Calculated properties

Boltzmann equation in PET-MAD, on a structure that the potential relaxed and DFT didn't predicts that CuO5Pd4 in No. 84 (temperature: 300) has a share of the lattice thermal conductivity that is tunnelling between modes at 300 K by the Boltzmann equation in a learned potential of 1.00 %, a share of the heat-carrying phonons' scattering that is by four-phonon collisions at 300 K by the Boltzmann equation in a learned potential of 7.0 %, a free path beyond which half of the heat is carried at 300 K by the Boltzmann equation in a learned potential of 113.3 nm, a lattice thermal conductivity along a at 300 K by the Boltzmann equation in a learned potential of 34.36 W/(m K), a lattice thermal conductivity along b at 300 K by the Boltzmann equation in a learned potential of 34.36 W/(m K) and a lattice thermal conductivity along c at 300 K by the Boltzmann equation in a learned potential of 37.44 W/(m K). linear response in r²SCAN gives Tc2TiV in No. 225 (spin-orbit: if heavy) an electron-phonon coupling λ of 0.40. anisotropic Eliashberg theory in PBEsol predicts that Bi4PbPd2 in No. 139 has a superconducting temperature by anisotropic Eliashberg theory of 3.5 K. r2SCAN gives Cu3GaS4 in No. 215 a shear modulus of 29 GPa and a Young's modulus of 77 GPa. r2SCAN predicts that Al4C4MgSr in No. 10 has a magnetic moment of 0.00 μB per atom. r²SCAN+U predicts that MgO9V4 in No. 85 has a formation energy of -2.52 eV per atom. HSE06 gives ordered Mg0.5Zn0.5Se in No. 160 a computed band gap of 2.77 eV. r²SCAN+U gives CrO7TaTb2 in No. 91 (remark: 4f levels left out) a computed least direct gap of 2.72 eV.